Crystal  Symmetry  Theory  Modulus of elasticity in shear [GPa]  Young modulus [GPa]  experiment
ReMoN  P63mc  DFT-PBEsol  210  534  -
Ba5Nb2O9  P63/mmc  DFT-r2SCAN  36  92  -
Ni3Ge2  Pmma  DFT-r2SCAN  83  214  -
perovskite GaLuO3  Pnma  DFT-r2SCAN  96  249  -
NiPtO3  P21/c  r2SCAN+U  97  253  -
Al3Sb4  R3m  r2SCAN+rVV10  31  78  -
tungsten disilicide  P6222  DFT-r2SCAN  192  454  WSi2 (I4/mmm): shear modulus = 204 GPa, Young's modulus = 468 GPa
Zr2Hf2C3Cl2  P-3m1  r2SCAN+D4  42  105  -